First-principles data

[GGA-PBEsol] HfTiZr2Co2Si4 (space group C222) (remark: doubtful: it relaxed to a cell whose proportions differ from the given one's by over 8%): excess enthalpy over a mechanical mixture of I4̄m2 HfZrCoSi₂ and I4̄m2 TiZrCoSi₂ = 4.080 meV/atom, Poisson's ratio (Hill) = 0.361, polycrystalline longitudinal elastic wave velocity vl = 5.632 km s⁻¹, polycrystalline transverse sound velocity = 2.627 km s⁻¹, elastic-constant Debye temperature TD = 352.8 K